Simulation summary

Co1 Sb2 Sm1 (space group P4/nmm, no. 129) by vdW-DF2 -> electronic DOS in a window of about ±0.2 eV centered on the Fermi energy 1.705 states/eV per atom, spin polarisation near the Fermi level 72.59 %, maximum site-projected spin moment 5.370 μ_B
Al2S2Se (space group I41md) by r²SCAN -> ΔHf -1.18 eV/atom
NaCl-type BaPo by GGA-PBEsol -> calculated band gap Eg 1.30 eV
Al1 Co2 Cu2(001) slab (space group I4/mmm, no. 139), 21.3 Å slab by GGA-PBEsol -> specific surface energy 1.89 J/m²
Sr2Sn2SeS3 (space group Cm) by HSE06 -> calculated band gap Eg 0.62 eV
O15 Sb1 Sr5 Ta3 (space group P3m1, no. 156) by MACE-MPA-0 (machine-learned potential) -> V/N 13.9 Å3/atom
ordered HfTa₁.₅Nb₁.₅C₄ (space group C2/m, no. 12), N-for-C substitution (NC) (next to 1 Hf, 2 Nb and 3 Ta), 12.5% N substitution by r²SCAN -> a-axis lattice constant 11.02 Å, lattice parameter b 6.376 Å, unit-cell edge length c 6.383 Å, mean dopant–neighbour distance over the 6 closest atoms 2.305 Å, volume change per atom -0.345 %
NbW7 (space group P4/mmm), Cr substituting for Nb, 1 in 4 by optB88-vdW -> electronic DOS in a window of about ±0.4 eV centered on the Fermi energy 0.463 states/eV per atom
Cr2 Mn3 V4(101̄0) slab (space group P3̄m1, no. 164), 13.9 Å slab by r²SCAN -> electronic DOS in a window of about ±0.2 eV centered on the Fermi energy 0.685 states/eV per atom
Hf3 S2 Se3 Ta1 Te3 (space group Pm, no. 6) by r2SCAN+D3(BJ) -> V/N 25.9 Å3/atom
Bi2 Ga2 Sb2 Te9 (space group C2/m, no. 12), atomically thin sheet, 1 monolayer by rVV10 -> valence band maximum below the vacuum level 5.08 eV
I1 Po1 Sb1 (space group C2/m, no. 12), Se-for-I substitution (SeI), 1-in-12 replacement by BEEF-vdW (remark: doubtful: it includes the strain energy of another functional's geometry) -> substitution energy 1.12 eV
Cr2 Ni1 S4(001) slab (space group C2/m, no. 12), 10.3 Å slab by MACE-MPA-0 (machine-learned potential) -> specific surface energy 1.10 J/m²
P3 Tc2 (space group C2/m, no. 12), neutral C in an interstitial position (Cᵢ), P-rich case, periodic cell with 30 atoms by r2SCAN+rVV10 (remark: doubtful: it includes the strain energy of another functional's geometry) -> energy of formation 3.24 eV
Ag8 Au1(110) slab (space group I4/mmm, no. 139), 12.2 Å slab by r2SCAN+SOC -> electronic DOS in a window of about ±0.2 eV centered on the Fermi energy 0.288 states/eV per atom
ordered Hf₁.₅Zr₀.₅Pt₂AlBi (space group C2, no. 5) by r²SCAN -> crystal density 12.30 g/cc, average distance from each atom to its closest neighbor 2.664 Å, a-axis lattice constant 8.957 Å, lattice parameter b 12.64 Å, unit-cell edge length c 6.330 Å, interaxial angle β in the conventional cell 134.9 °
Mg2 Pd9 W1 (space group P4/mmm, no. 123), Hg-for-Mg substitution (HgMg), 1-in-8 replacement by HSE06 -> electronic DOS in a window of about ±0.4 eV centered on the Fermi energy 0.359 states/eV per atom
H6 K2 Mn1 (space group Fm3̄m, no. 225) by PET-OMat-S (machine-learned potential) -> ΔHf -0.13 eV/atom
S1 Sb2 Te2 (space group Cm, no. 8), Br-for-S substitution (BrS) (3-fold site), 1-in-6 replacement by rev-vdW-DF2 -> substitution energy -0.35 eV
Pd2 Sc1 Sn1(101̄0) slab (space group P6₃/mmc, no. 194), 11.6 Å slab by r²SCAN (remark: doubtful) -> electronic DOS in a window of about ±0.2 eV centered on the Fermi energy 0.491 states/eV per atom
Ag2 Au1 Ge1 Se4 (space group I4̄, no. 82), neutral He in an interstitial position (Heᵢ), cell size N_atoms = 32 by GGA-PBEsol -> electronic DOS in a window of about ±0.4 eV centered on the Fermi energy 0.462 states/eV per atom
MgCu6O8 (space group Fm-3m) by r2SCAN+D3(BJ) -> electronic DOS in a window of about ±0.4 eV centered on the Fermi energy 0.434 states/eV per atom
Cs1 In3 (space group I4̄m2, no. 119), Ge-for-In substitution (GeIn) (5-fold site), 5.56% Ge substitution by r²SCAN -> calculated gap between the highest occupied and lowest unoccupied levels 0.000 eV
Nb2GaC MAX phase (space group P63/mmc), Cl substituting for C, 1 in 8 by TM (remark: doubtful: it includes the strain energy of another functional's geometry) -> substitution energy 4.03 eV